Computed values

Nb₄N₃ [I4/mmm], Ag in solid solution, chemical potentials bounded by the elemental phases or spontaneous vacancy formation, competing compounds not considered by r2SCAN (remark: not checked against measurements) → equilibrium activation energy of diffusion as an interstitial, from its most stable site (Nb-rich) 5.95 eV, equilibrium activation energy of diffusion as an interstitial, from its most stable site (N-rich) 7.58 eV
θ-Al₂O₃, Si atom occupying an Al lattice site neighboring interstitial H, charge +1, spin 1/2, on the Al site with 4 O at a mean 1.77 Å, about C1 symmetry, nucleus: Si with 4 O at 1.66 to 1.70 Å, part of the defect, 1.92 Å from the atom with the most spin by HSE06 (remark: this charge is never the stable one; the isotropic part lacks core polarization) → principal ²⁹Si hyperfine value (smallest in size) -14.1 MHz, principal ²⁹Si hyperfine value (middle in size) -14.2 MHz, principal ²⁹Si hyperfine value (largest in size) -45.0 MHz
otherwise clean AlN(101̄0), reaction OH* + H* → O* + H2(g) (elimination from an adsorbed fragment; the group's H leaves with the other site's H, and its O atom bonds to that site) at two bonded surface atoms (Al-OH and N-H), 1.23 nm² supercell by RPBE//r2SCAN+rVV10 (remark: not checked against measurements; its electronic state is in doubt) → activation barrier 4.66 eV, reverse barrier (largest rise from a minimum to a saddle) 0.56 eV
ordered AlSb₀.₇₅As₀.₂₅ [P4̄3m], Ir atom occupying an Al lattice site, ordered structure, atoms exchanged with the bulk elements by HSE06 (remark: a lower state may be missing; a hybrid suits this metal reservoir poorly; not checked against measurements) → formation energy with Fermi level in mid gap 2.08 eV, most stable charge with Fermi level in mid gap 0.00 e, formation energy with Fermi level at valence band top (charge +1) 1.71 eV, formation energy with Fermi level at valence band top (charge 0) 2.08 eV